Computed values

Au3Bi4O12 in Im-3; r²SCAN; plasma frequency: 2.29 eV; rms Fermi velocity: 4.57 ×10⁵ m/s; resistivity times mean free path: 43.1 ×10⁻¹⁶ Ω m²
Y2ScRhGa3Sn2 in Amm2; r²SCAN; elastic constant (C44): 37.4 GPa; elastic constant (C55): 67.0 GPa; elastic constant (C66): 70.7 GPa
Ni3K2Se4 in Fddd; HSE06; theoretical least direct gap: 1.89 eV; theoretical band gap with spin-orbit coupling: 1.67 eV
AlCoLa4 in F-43m; r²SCAN; quadrupole coupling size (Al): 0.850 MHz; highest NQR line (Al): 0.255 MHz
Nb3C2 in Fddd; r²SCAN; mean interband ε2 from 800 to 2500 nm: 35
C28H26Si2 in P-1; r²SCAN+rVV10; elastic constant (C45): 2.7 GPa; elastic constant (C46): 0.3 GPa; elastic constant (C56): 0.7 GPa
Cu6Ag6Sb4SeS12 in I-43m; r²SCAN; mean Bader charge (Ag): 0.36 e; mean Bader charge (Cu): 0.60 e; mean Bader charge (Sb): 1.11 e; mean Bader charge (Se): -0.65 e; mean Bader charge (S): -0.79 e
HgPd6Ti in P4/mmm; r²SCAN; states at the Fermi level per eV per atom of its element (Ti 3d): 0.64; states at the Fermi level per eV per atom of its element (Pd 4d): 0.66; states at the Fermi level per eV per atom of its element (Hg 5d): 0.047
AcBeKF6 in P21/m; r²SCAN; r2SCAN gap without the coupling: 7.86 eV
Ir5AuS8 in F-43m; r²SCAN; absorption of a small sphere in water (400 to 700 nm): 10 μm²/μm³; absorption of a small sphere in water (700 to 1350 nm): 7.6 μm²/μm³
Hf3Fe2Ir in P4/mmm; r²SCAN; resistivity times mean free path along worst axis: 15.9 ×10⁻¹⁶ Ω m²; spin polarisation of current: 61 %
In3Au2PdY3 in P-62m; r²SCAN; volume: 22 Å³ per atom
Sn2Mg5La in Immm; r²SCAN; theoretical band gap with spin-orbit coupling: 0.00 eV
Sc2NSe in R-3m; r²SCAN; energy of formation: -1.9 eV per atom
Ti6TaIn3 in P21/m; r²SCAN; energy of formation: -0.2 eV per atom
Ca3CdS4 in P4/mmm; r²SCAN; distance to the next valence band: 0.40 eV